- ScRuP (P-62m, No. 189): r2SCAN meta-GGA highest phonon frequency 416 cm-1, mean phonon frequency 236 cm-1, Debye temperature of the mean phonon frequency 453 K, widest phonon gap 0 cm-1, zero point energy 43.9 meV/atom, isochoric specific heat at 298 K 0.375 J/(g K)